Computed values

Task: estimate the PBEsol result for CrWV₂Ta₂ [P4mm, no. 99].
Answer: crystal density 13.21 g/cm³, ⟨d_NN⟩ 2.620 Å, Ta–neighbour distance averaged over the 14 closest atoms 2.863 Å and V–neighbour distance averaged over the 14 closest atoms 2.843 Å

Task: estimate the r²SCAN result for InPt₆Sc [P4/mmm, no. 123].
Answer: crystal density 17.30 g/cm³, ⟨d_NN⟩ 2.808 Å, cell length a 3.997 Å, c-axis lattice parameter 7.991 Å and mean distance d_avg of the 12 nearest atoms from the In site 2.842 Å

Q: What does r²SCAN give for ordered Cs₀.₅Rb₀.₅H₂As [Pm, no. 6]?
A: The crystal density is 2.897 g/cm³, the ⟨d_NN⟩ is 1.918 Å, the cell length a is 5.901 Å, the lattice constant b is 4.748 Å, the c-axis lattice parameter is 7.616 Å and the angle β between the conventional lattice vectors a and c is 90.14 deg.

Q: What does HSE06 give for half-Heusler RhScTe (+2.25% equibiaxial strain in (001))?
A: The crystal density is 7.300 g/cm³, the ⟨d_NN⟩ is 2.731 Å, the shortest bond length from Rh to its first coordination sphere is 2.731 Å, the longest Rh–X distance (X = first-shell neighbor) is 2.731 Å and the lattice strain perpendicular to the (001) planes is -1.962 %.

Task: estimate the r²SCAN result for BiMnSbO₆ [P312, no. 149].
Answer: crystal density 7.022 g/cm³, ⟨d_NN⟩ 2.041 Å, cell length a 5.351 Å, c-axis lattice parameter 4.594 Å, Sb–neighbour distance averaged over the 6 closest atoms 2.005 Å and Bi–neighbour distance averaged over the 6 closest atoms 2.114 Å

Q: What does PBEsol give for LiSn2Br5 [P1]?
A: The crystal density is 4.208 g/cm³, the ⟨d_NN⟩ is 2.659 Å, the cell length a is 5.999 Å, the lattice constant b is 6.980 Å, the c-axis lattice parameter is 7.002 Å and the average distance from the Br site to the atoms in its nearest-neighbour shell is 2.904 Å.

Q: What does r²SCAN give for IrGe₂ [P6/mmm, no. 191]?
A: The crystal density is 11.68 g/cm³, the ⟨d_NN⟩ is 2.645 Å, the cell length a is 4.472 Å, the c-axis lattice parameter is 2.771 Å and the shortest interatomic distance involving Ir is 2.771 Å.

Q: What does r²SCAN+D3(BJ) give for 3R-tungsten diselenide?
A: The crystal density is 9.202 g/cm³, the ⟨d_NN⟩ is 2.528 Å, the cell length a is 3.300 Å, the c-axis lattice parameter is 19.62 Å and the shortest interatomic distance involving W is 2.528 Å.
Experimentally, WSe2 (P63/mmc) has a density of 9.2 g/cm³.

Task: estimate the r²SCAN+rVV10 result for PtTiS₃Te [P3m1, no. 156].
Answer: crystal density 6.019 g/cm³, ⟨d_NN⟩ 2.458 Å, cell length a 3.555 Å, c-axis lattice parameter 11.76 Å and mean distance d_avg of the 3 nearest atoms from the Ti site 2.395 Å

Task: estimate the r²SCAN+D3(BJ) result for SnTiHf₂S₄Se₄ [C2/m, no. 12].
Answer: crystal density 5.788 g/cm³, ⟨d_NN⟩ 2.568 Å, cell length a 24.77 Å, lattice constant b 3.635 Å, c-axis lattice parameter 6.375 Å and angle β between the conventional lattice vectors a and c 104.7 deg

Q: What does HSE06 give for BiCaBa₃Te₂Br [Immm, no. 71]?
A: The crystal density is 5.049 g/cm³, the ⟨d_NN⟩ is 3.342 Å, the cell length a is 6.832 Å, the lattice constant b is 6.993 Å, the c-axis lattice parameter is 13.72 Å and the Ba–neighbour distance averaged over the 6 closest atoms is 3.469 Å.

Q: What does r²SCAN give for Ga3AlSb3As [Pm]?
A: The crystal density is 5.117 g/cm³, the ⟨d_NN⟩ is 2.563 Å, the cell length a is 7.381 Å, the lattice constant b is 4.268 Å, the c-axis lattice parameter is 7.387 Å and the angle β between the conventional lattice vectors a and c is 109.4 deg.

Q: What does PBEsol give for zinc hexafluorozirconate (ZnZrF₆) [R-3, no. 148]?
A: The crystal density is 3.463 g/cm³ and the ⟨d_NN⟩ is 2.008 Å.

Task: estimate the HSE06+D3 result for SeS₃ [P1, no. 1].
Answer: crystal density 2.478 g/cm³, ⟨d_NN⟩ 2.055 Å, average nearest-neighbor distance for sulfur atoms 2.021 Å and average nearest-neighbor distance for selenium atoms 2.158 Å
Experimentally, SeS3 (phase not stated) has a density of 2.44 g/cm³.

Task: estimate the r²SCAN result for In₄Y₃LaO₁₂ [Pm, no. 6].
Answer: crystal density 6.639 g/cm³, ⟨d_NN⟩ 2.177 Å, cell length a 5.544 Å, lattice constant b 8.148 Å, c-axis lattice parameter 5.852 Å and angle β between the conventional lattice vectors a and c 90.03 deg

Task: estimate the HSE06 result for CoSrO₆Cl [P312, no. 149].
Answer: crystal density 4.470 g/cm³, ⟨d_NN⟩ 1.773 Å, cell length a 4.714 Å, c-axis lattice parameter 5.367 Å and mean distance d_avg of the 6 nearest atoms from the Cl site 1.658 Å

Q: What does r²SCAN give for Ge3Pb5 [P-43m]?
A: The crystal density is 7.588 g/cm³, the ⟨d_NN⟩ is 2.796 Å, the cell length a is 6.498 Å and the mean distance d_avg of the 4 nearest atoms from the Pb site is 2.839 Å.

Q: What does r²SCAN give for ZnAu₃Hf₂ [P4mm, no. 99]?
A: The crystal density is 15.53 g/cm³, the ⟨d_NN⟩ is 2.836 Å, the cell length a is 3.474 Å, the c-axis lattice parameter is 8.977 Å and the mean distance d_avg of the 10 nearest atoms from the Zn site is 2.875 Å.

Task: estimate the r²SCAN+D3(BJ) result for Pt₂NbS₃Se₃ [Cm, no. 8].
Answer: crystal density 7.234 g/cm³, ⟨d_NN⟩ 2.423 Å, cell length a 18.15 Å, lattice constant b 3.547 Å, c-axis lattice parameter 5.821 Å and angle β between the conventional lattice vectors a and c 91.33 deg

Q: What does PBEsol give for CaEu2La3Zn3In3 [Imm2]?
A: The crystal density is 6.625 g/cm³, the ⟨d_NN⟩ is 3.249 Å, the cell length a is 5.349 Å, the lattice constant b is 16.09 Å, the c-axis lattice parameter is 7.581 Å and the Ca–neighbour distance averaged over the 8 closest atoms is 3.234 Å.

Q: What does r²SCAN+rVV10 give for MoHfSe₂Te₂ [P-3m1, no. 164]?
A: The crystal density is 7.536 g/cm³, the ⟨d_NN⟩ is 2.699 Å, the cell length a is 3.649 Å, the c-axis lattice parameter is 13.14 Å and the mean distance d_avg of the 6 nearest atoms from the Mo site is 2.749 Å.

Task: estimate the r²SCAN result for ZnBeS₂ [I-42d, no. 122].
Answer: crystal density 3.423 g/cm³, ⟨d_NN⟩ 2.172 Å, cell length a 5.152 Å, c-axis lattice parameter 10.13 Å and mean distance d_avg of the 4 nearest atoms from the Be site 2.121 Å

Q: What does r²SCAN give for In₂Al₂V₂Hf [Imm2, no. 44]?
A: The crystal density is 7.715 g/cm³, the ⟨d_NN⟩ is 2.674 Å, the cell length a is 5.290 Å, the lattice constant b is 6.801 Å, the c-axis lattice parameter is 6.748 Å and the In–neighbour distance averaged over the 9 closest atoms is 2.795 Å.

Q: What does PBEsol give for Bi₂Mn₂BaO [P4/mmm, no. 123]?
A: The crystal density is 8.301 g/cm³, the ⟨d_NN⟩ is 2.549 Å, the cell length a is 3.952 Å, the c-axis lattice parameter is 8.727 Å and the mean distance d_avg of the 4 nearest atoms from the Bi site is 2.886 Å.

Q: What does PBEsol give for copper(I) telluride (Cu₂Te) [P4₃2₁2, no. 96]?
A: The crystal density is 7.694 g/cm³, the ⟨d_NN⟩ is 2.523 Å, the cell length a is 4.517 Å, the c-axis lattice parameter is 10.78 Å and the mean distance d_avg of the 6 nearest atoms from the Te site is 2.567 Å.
Measurements on Cu2Te (hexagonal, P6/mmm) find a density of 7.27 g/cm³.

Q: What does r²SCAN give for Zn₂Mg₂Ba [I4/mmm, no. 139]?
A: The crystal density is 4.036 g/cm³, the ⟨d_NN⟩ is 2.935 Å, the cell length a is 4.598 Å, the c-axis lattice parameter is 12.32 Å and the mean distance d_avg of the 16 nearest atoms from the Ba site is 3.682 Å.

Task: estimate the r²SCAN result for Pb₅Sn₃O₁₂ [P1, no. 1].
Answer: crystal density 8.838 g/cm³, ⟨d_NN⟩ 2.120 Å, cell length a 5.545 Å, lattice constant b 7.531 Å, c-axis lattice parameter 7.752 Å and Pb–neighbour distance averaged over the 6 closest atoms 2.468 Å

Q: What does r²SCAN give for gallium arsenate (GaAsO₄) [Cmmm, no. 65]?
A: The crystal density is 6.033 g/cm³, the ⟨d_NN⟩ is 1.843 Å, the cell length a is 6.117 Å, the lattice constant b is 6.508 Å, the c-axis lattice parameter is 2.885 Å and the mean distance d_avg of the 6 nearest atoms from the Ga site is 1.962 Å.
Measurements on GaAsO4 (hexagonal, P3121) find a density of 4.2 g/cm³ (calculated from X-ray cell).

Q: What does r²SCAN give for WNb [Cmme, no. 67]?
A: The crystal density is 13.65 g/cm³, the ⟨d_NN⟩ is 2.749 Å, the cell length a is 3.218 Å, the lattice constant b is 4.561 Å, the c-axis lattice parameter is 9.178 Å and the mean distance d_avg of the 14 nearest atoms from the Nb site is 3.009 Å.

Q: What does r²SCAN give for SnGe5N8 [F-43m] (-0.8% biaxial strain in the (001) plane)?
A: The crystal density is 6.781 g/cm³, the ⟨d_NN⟩ is 1.953 Å, the shortest bond length from Sn to its first coordination sphere is 2.012 Å, the longest Sn–X distance (X = first-shell neighbor) is 2.012 Å and the lattice strain perpendicular to the (001) planes is 0.800 %.

Task: estimate the PBEsol result for Mo2NiRh [Pmm2].
Answer: crystal density 10.83 g/cm³, ⟨d_NN⟩ 2.641 Å, cell length a 2.676 Å, lattice constant b 4.295 Å, c-axis lattice parameter 4.715 Å and mean distance d_avg of the 12 nearest atoms from the Ni site 2.669 Å

Q: What does r²SCAN+rVV10 give for SnCdGeO₂Br₂ [Cm, no. 8]?
A: The crystal density is 5.437 g/cm³, the ⟨d_NN⟩ is 2.264 Å, the cell length a is 12.49 Å, the lattice constant b is 3.671 Å, the c-axis lattice parameter is 8.196 Å and the angle β between the conventional lattice vectors a and c is 126.3 deg.